CHGNet 0.3.0 (machine-learned potential) predicts that an atomically thin sheet of Ge2SSe (uniaxial strain of +2% parallel to the shortest primitive vector) (remark: doubtful: it relaxed to a cell whose proportions differ from the given one's by over 8%) has an energy relative to the unstrained cell of 1.184 meV/atom and a uniaxial stress, positive in tension of 0.456 N/m.
LDA predicts that cubic antiperovskite Ba3NAs (uniaxial strain ε = +0.5% along [111]) has a volume of 30.1 Å³/atom.
PET-OMAD-S (machine-learned potential) gives BaSrHgP2 (P3m1, trigonal) (remark: without LO-TO splitting) a top optical phonon of 238 cm-1.
PET-OMat-S (machine-learned potential) gives cubic cadmium sulfide (F-43m, cubic) a bulk modulus of 54 GPa. In the lab, CdS (P63mc) shows a bulk modulus of 62 GPa.
LDA gives Nb2Ru3Ag (R-3m, rhombohedral) a volume of 15.4 Å³/atom.
r2SCAN predicts that an atomically thin sheet of copper monotelluride (biaxial strain ε∥ = +1.5%) has a work function of 4.64 eV.
PBEsol gives AuCu3-type YTl3 a calculated band gap of 0.00 eV. In the lab, YTl3 (Pm-3m) shows a band gap of 0 eV (L1_2, a metal, no gap).
PBEsol gives W3MoIr2Cu2 (Pm, monoclinic) (biaxially strained by -3% in the (010) plane) a density of states within about 0.2 eV of the Fermi level of 0.688 states/eV per atom, an energy relative to the unstrained cell of 52.20 meV/atom and a mean in-plane stress, positive in tension of -20.78 GPa.
PBE+U gives Mn2Sn4O9F2 (C2/m, monoclinic) a net moment of 0.59 μB/atom.
vdW-DF gives Li2Mn3SbO8 (C2/m, monoclinic) a density of states within about 0.4 eV of the Fermi level of 0.199 states/eV per atom, a spin polarisation near the Fermi level of 22.91 % and a largest spin moment on one atom of 3.574 μB.
PBE gives VTaC2 (P4/mmm, tetragonal) a bulk modulus of 308 GPa.
PBEsol gives Ti3VO8 (Cmmm, orthorhombic) (biaxially strained by -1.2% in the (001) plane) a volume of 10.0 Å³/atom.